Calculated properties

SrZnO2 (space group Cmcm) | r2SCAN | density ρ: 5.58 g cm⁻³ | energy above the convex hull of competing phases: -8 meV atom⁻¹ | cohesive energy per atom: 4.56 eV per atom
inverse perovskite InLa3O | r2SCAN | ΔE_f: -1.6 eV per atom
MgV2B6 (space group P6/mmm) | r2SCAN | ΔE_f: -0.6 eV per atom
Ge2InSbTe6 (space group R3), temperature: 600, bands: hse06, carriers: holes, doping: 19 | AMSET without the carriers' screening of phonons (r2SCAN's bands fitted to HSE06's, with spin-orbit coupling) | Fröhlich scattering fraction for holes in the impurity-free crystal at 600 K: 87 % | 1/τ_POP (holes, pure crystal, 600 K): 161.2 per ps | AMSET-predicted p-type electrical conductivity at a carrier density of 10¹⁹ cm⁻³ and T = 600 K: 15 S/cm | Seebeck coefficient calculated with AMSET at 600 K and a hole concentration of 10¹⁹ cm⁻³: 474 uV/K